DFT results

* C interstitial near the nitrided SiO₂/4H-SiC interface on the polar faces, 5.9 Å into the 4H-SiC from interface 1, the Si face, (0001), of 4H-SiC against nitrided SiO2, bonded to 1 C + 2 Si at charge +2, bonded to 1 C + 3 Si at charge -2: DFT (r2SCAN) (remark: one site in one model; the same calculation in HSE06 missed its lab check) ε(+2/+1) − E_VBM, 4H-SiC 0.60 eV, ε(+1/0) − E_VBM, 4H-SiC 1.23 eV